* CaMg2Au2 (P4/mmm), neutral Ca-on-Au antisite, 30-atom cell: DFT (PBEsol) near-Fermi-level density of states (DOS, window half-width ≈ 0.4 eV) 0.492 states/eV per atom
* Heusler FeCo₂Ge, zinc incorporated on the germanium sublattice (Zn_Ge), substitution level 1/8: DFT (PBEsol) near-Fermi-level density of states (DOS, window half-width ≈ 0.4 eV) 0.962 states/eV per atom, spin polarization near EF -60.06 %, total magnetic moment per cell 43.44 μB, maximum spin magnetic moment on a single atom 2.825 μB
* L12 Fe₃Pt (Pm3̄m, no. 221), iridium incorporated on the platinum sublattice (Ir_Pt), substitution level 1/8: HSE12s near-Fermi-level density of states (DOS, window half-width ≈ 0.4 eV) 0.403 states/eV per atom, spin polarization near EF -49.78 %, total magnetic moment per cell 79.61 μB, maximum spin magnetic moment on a single atom 3.421 μB
* Hf13Re2Te10 (I4), far pair: HSE06 hybrid DFT near-Fermi-level density of states (DOS, window half-width ≈ 0.4 eV) 0.310 states/eV per atom
* YAlSi (P31m, no. 157): r2SCAN+rVV10 near-Fermi-level density of states (DOS, window half-width ≈ 0.4 eV) 0.374 states/eV per atom
* La₂PtZn₃Ga₄ (P4̄m2, no. 115), neutral native gallium interstitial (Gaᵢ), 30-atom supercell: r2SCAN meta-GGA near-Fermi-level density of states (DOS, window half-width ≈ 0.4 eV) 0.329 states/eV per atom
* PtPdF5 (C2/c), neutral Cu interstitial, 28-atom cell: HSE06 hybrid DFT near-Fermi-level density of states (DOS, window half-width ≈ 0.4 eV) 0.098 states/eV per atom, spin polarization near EF 31.11 %, total magnetic moment per cell 1 μB, maximum spin magnetic moment on a single atom 1.535 μB
* TaWMoP3 (Pmm2): r2SCAN meta-GGA near-Fermi-level density of states (DOS, window half-width ≈ 0.4 eV) 0.349 states/eV per atom
* ZrFe3B2 (P6/mmm), Ga substituting for B, 1 in 12: v2-sregTM near-Fermi-level density of states (DOS, window half-width ≈ 0.4 eV) 0.724 states/eV per atom, spin polarization near EF -45.77 %, total magnetic moment per cell 18 μB, maximum spin magnetic moment on a single atom 1.246 μB
* InGaS2 (I4/mcm), Cd substituting for Ga, 1 in 8: HSE06 hybrid DFT near-Fermi-level density of states (DOS, window half-width ≈ 0.4 eV) 0.174 states/eV per atom
* PuSe (Pm-3m), neutral Se vacancy, 32-atom cell: r2SCAN meta-GGA near-Fermi-level density of states (DOS, window half-width ≈ 0.4 eV) 0.849 states/eV per atom, spin polarization near EF 96.62 %, total magnetic moment per cell 98 μB, maximum spin magnetic moment on a single atom 5.446 μB
* antiperovskite Ni₃ZnN, boron incorporated on the nitrogen sublattice (B_N), substitution level 1/8: DFT-LDA near-Fermi-level density of states (DOS, window half-width ≈ 0.4 eV) 0.737 states/eV per atom